First-principles data

DFT (r2SCAN) predicts that a Ga atom (bonded to 4 O at 1.83 to 1.88 Å) (the higher in coupling of 2 such) in InGaZnO4 in a low-density amorphous state at 4.75 g/cm³ (pristine structure from quench run 3) (remark: such values missed their lab check; a learned potential made the glass; the sign means little, as η is near 1) has a quadrupole interaction constant C_Q of the ⁷¹Ga nucleus of 16.8 MHz and an electric-field-gradient (EFG) asymmetry η of 0.97.